According to RPBE//rev-vdW-DF2, the reaction Ir(EtCp)(cod)* → Ir(cod)* + (EtCp)* on Ir(111) (cod: 1,5-cyclooctadiene) (remark: this method puts whole depositions too far uphill) has a reaction energy at infinite separation of the adsorbed species of -1.72 eV.

At the scalar-relativistic r2SCAN level, a pair of neutral F and Mg atoms in vacuum (lowest electronic state found, unrestricted calculation) shows a N↑ − N↓ at 1.5 Å separation of 1.

At the one-shot HSE06 on r2SCAN+rVV10 orbitals and geometries level, a freestanding HfO2 membrane with (110) faces and 6 cation layers, derived from the tetragonal P42/nmc polymorph (indexed with a = 3.6 Å, b = 3.6 Å, c = 5.2 Å, coverage of 2 HF per 26 Å² on each surface) (remark: not checked against measurements; it may have no barrier to the lower form; only metastable) shows a surface energy per unit area (mean of both faces, relative to the crystal and free HF at 0 K) of -0.96 J/m² and an energy measured from the monoclinic (P21/c) bulk and a reservoir of free HF at 0 K of -103.6 meV per cation.

At the ωB97M(2)//PBE0-D3(BJ) level, the gas-phase reaction Ag(dmap) → Ag + dmap (dmap: 1-dimethylamino-2-propoxo) (remark: not checked against measurements) shows a DH_298 (bond dissociation enthalpy) of 226.6 kJ mol⁻¹.

At the B3LYP-D4/C-PCM level, the aqueous cleavage of the Si-O bond of Si(OH)2-O in the ring Si(OH)2O(SiH2O)3 (a cluster model of SiO2) by HF with H3O⁺ (3 more waters included explicitly, 1 mol dm⁻³ etchant with its components already associated, proceeds associatively) (remark: this method missed its lab check) shows a Gibbs free energy rise ΔG (25 °C, between the two barrier-defining points of ωB97M-V) of 73.0 kJ mol⁻¹.

According to HSE06, an O vacancy with added N near the interface of SiO2 on Si3N4 (0.2 Å from interface 1 on the amorphous Si3N4 side) (remark: one site in one model) has a net spin moment, q = -1 of 0.00 μ_B, a N–Si bond length, the shortest bond of the N atom, in charge state -1 of 1.621 Å and a Q(N) from IAO analysis, charge state -1 of -1.19 e.

According to harmonic transition-state theory on RPBE//rev-vdW-DF2, the decomposition step of surface-bound cyclic CH(O)CHCHCHCH to cyclic CCHCH(O)CHCH plus adsorbed H on W(110) has a 200 °C forward rate constant, log10(k/s⁻¹) of 5.7, a 300 °C forward rate constant, log10(k/s⁻¹) of 7.0, a 400 °C forward rate constant, log10(k/s⁻¹) of 8.0 and a log10 of the reverse rate coefficient in s⁻¹ per surface site at 300 °C, for unit coverages of the reacting species of 4.4.

According to r2SCAN, cadmium in an interstitial position (Cd_i) in Si (net spin moment: 0 μB for charge +2, 1 μB for charge +1) (remark: one charge is never the lowest (negative U); this method missed its lab check) has a (2+/+) double donor level above the valence band of 0.28 eV and a (2+/+) double donor level below the conduction band of 0.49 eV.

According to TASK, a Si vacancy near the pseudomorphic Si0.75Ge0.25/Si(001) interface (3.4 Å into the Si0.75Ge0.25 from interface 1, site bonded to 4 Si) (remark: one site in one model; shallow levels aren't counted; a nearby site is lower; a lower state of another sort isn't counted) has a stable defect charge at E_F − E_V = 0, with E_V that of Si0.75Ge0.25 of 0.00 e and a stable defect charge state at E_F = E_C of Si0.75Ge0.25 of -2 e.

At the LAK on r2SCAN geometries level, an In atom (neighbours O at 2.14, 2.16, 2.24, 2.27, 2.32 and 2.35 Å; nearest metal Zn at 3.15 Å; 3.85 Å from the defect) at an O vacancy (charge +1; the missing O was bonded to 1 In and 3 Ga; nearest metals Ga at 2.0 Å, Ga at 2.3 Å, Ga at 2.4 Å, In at 2.5 Å and Ga at 3.7 Å) in amorphous InGaZnO4 (remark: a learned potential made the glass; it may ionize in a larger cell; this form is never the stable one in HSE06) shows a l = 0 component of the spin population in the atom's PAW augmentation sphere of 0.002 electrons, a p-orbital spin population in the atom's PAW sphere of 0.000 electrons and a d contribution to the atomic spin moment inside the PAW sphere of 0.000 electrons.

According to r2SCAN, an In atom (neighbours O at 2.09, 2.11, 2.18, 2.26 and 2.47 Å; H at 1.83 Å; nearest metal In at 3.09 Å; 1.83 Å from the defect) at an O vacancy holding two H (charge 0; as two H on metals; the missing O was bonded to 4 In; nearest metals In at 1.8 Å, In at 2.4 Å, In at 2.5 Å, In at 3.1 Å and In at 3.7 Å) in amorphous In2O3 (remark: such values missed their lab check, which had only other elements; a learned potential made the glass) has a ¹¹⁵In NMR quadrupolar coupling parameter C_Q of 268 MHz and an electric-field-gradient (EFG) asymmetry η of 0.81.

At the r2SCAN level, In at the Σ13 (320)[001] symmetric tilt grain boundary in fcc Cu (substituting for Cu 2.7 Å from the boundary plane, one solute atom per 0.69 nm²) (remark: this method missed its lab check) shows an impurity segregation energy with respect to the substitutional position in bulk Cu (negative = attractive) of -0.25 eV.